Simulation summary

G₀W₀@r²SCAN gives Bi₂Ba (space group P2₁/m) a lifetime of electrons at 2 eV by G0W0 of 7.9 fs, an inelastic mean free path of electrons at 2 eV by G0W0 of 3.7 nm, an inelastic mean free path of electrons at 5 eV by G0W0 of 1.0 nm, a lifetime of holes at 2 eV by G0W0 of 8.5 fs and an inelastic mean free path of holes at 2 eV by G0W0 of 3.0 nm.
r²SCANh predicts that GaHo₃O₆ (space group Cmc2₁) has a static permittivity of 12.8.
r2SCAN meta-GGA predicts that Os₂Ge₃ (space group Pbcn) has a bulk modulus of 210 GPa.
r²SCAN+rVV10 gives corundum-type Ta₂Mg₄O₉ a lattice thermal conductivity along a at 300 K by the Boltzmann equation in r2SCAN of 8.19 W/(m K), a lattice thermal conductivity along b at 300 K by the Boltzmann equation in r2SCAN of 8.19 W/(m K), a lattice thermal conductivity along c at 300 K by the Boltzmann equation in r2SCAN of 9.19 W/(m K), a free path beyond which half of the heat is carried at 300 K by the Boltzmann equation in r2SCAN of 79.1 nm, a mean lattice thermal conductivity with one isotope of each element at 300 K by the Boltzmann equation in r2SCAN of 8.60 W/(m K) and a share of the heat-carrying phonons' scattering that is by four-phonon collisions at 300 K by the Boltzmann equation in r2SCAN of 3.5 %.
r2SCAN meta-GGA gives a (11-21)-oriented surface of Ru₃YB₂ (space group P6/mmm) a work function of 4.07 eV.
r2SCAN meta-GGA predicts that SnZrDy (space group P4/nmm) has a bulk modulus of 79 GPa.
r²SCAN+rVV10 gives Bi₂MgCaBa (space group Cmc2₁) a net moment of 0.00 μB/atom.
HSE06 hybrid DFT predicts that ThRu2P2 (space group Pnma) has a computed band gap of 0.56 eV.
r²SCAN+rVV10 gives Ta₂HfTe₆ (space group C2/m) a shear modulus of 24 GPa and a Young's modulus of 57 GPa.
Boltzmann equation in the hybrid HSE06 predicts that NbCuO₃F (space group P-1) has a share of the lattice thermal conductivity that is tunnelling between modes in HSE06 at 300 K of 5.63 % and a mean width of the phonons, as a share of their frequency, in HSE06 at 300 K of 2.0 %.
r2SCAN meta-GGA gives a (001)-oriented surface of SnCdAg₂Te₄ (space group I-42m) an ionization energy of 5.18 eV.
r2SCAN meta-GGA predicts that Cr₃CoMg₂S₈ (space group R-3m) has a shear modulus of 37 GPa and a Young's modulus of 98 GPa.